- ordered Ba$_{0.25}$Ca$_{0.75}$Se (P4/mmm, #123), under 4 GPa pressure: DFT (r2SCAN) calculated direct gap E$_{g}$,dir 2.190 eV
- AgCNS (R3m, #160): MS2 calculated direct gap E$_{g}$,dir 2.788 eV
- Tl3In2Cl2Br3 (Cm), +2.4% biaxial strain in the (001) plane, other dimensions held: r²SCAN+SOC calculated direct gap E$_{g}$,dir 2.154 eV
- Al$_{4}$ScAs$_{5}$ (I-4, #82), cell parameters taken from GaAl$_{4}$As$_{5}$: DFT (r2SCAN) calculated direct gap E$_{g}$,dir 2.151 eV
- Cd2Zn2S3Se (Cmm2), +3.6% uniaxial strain along [010], other dimensions held: WC calculated direct gap E$_{g}$,dir 0.922 eV
- tetragonal YLuV2Se8 (I-4), +1.5% equibiaxial strain in (001), other strain components zero: hybrid DFT (HSE06) calculated direct gap E$_{g}$,dir 0.910 eV
- aluminum niobate (AlNbO$_{4}$) (I-4m2, #119), input structure in space group I-4m2: DFT (r2SCAN) calculated direct gap E$_{g}$,dir 2.280 eV
- Ge$_{3}$O$_{4}$ (P2$_{1}$/c, #14), +1.5% strain along [001], no Poisson relaxation: hybrid DFT (HSE06) calculated direct gap E$_{g}$,dir 3.426 eV
- TiBaLi$_{2}$O$_{4}$ (I-42m, #121): hybrid DFT (HSE06) calculated direct gap E$_{g}$,dir 6.301 eV
- Sc2GaAlN4 (P4/mmm): WC calculated direct gap E$_{g}$,dir 0.734 eV
- n = 2 Ruddlesden–Popper Ti$_{2}$Sr$_{3}$O$_{7}$, (001) in-plane biaxial strain of -1.6%: revM06 calculated direct gap E$_{g}$,dir 5.801 eV
- sodium aluminate (NaAlO$_{2}$) (P4$_{1}$2$_{1}$2, #92): hybrid DFT (HSE06) calculated direct gap E$_{g}$,dir 5.473 eV
- BiSeO (I4/mmm, #139), +2% strain along [001], no Poisson relaxation: r²SCAN0 calculated direct gap E$_{g}$,dir 2.079 eV
- KIrS2 (R3m), +3% uniaxial strain along [0001], other dimensions held: PBEsol+SOC calculated direct gap E$_{g}$,dir 1.202 eV
- ordered Hf$_{0.5}$Ti$_{0.5}$Si$_{2}$C$_{3}$ (Cm, #8): hybrid DFT (HSE06) calculated direct gap E$_{g}$,dir 1.513 eV, harmonic average of the effective mass of holes over crystal directions 1.062 m_e
- Hg2Zn3S2Te3 (R3m): PBE0+SOC calculated direct gap E$_{g}$,dir 0.447 eV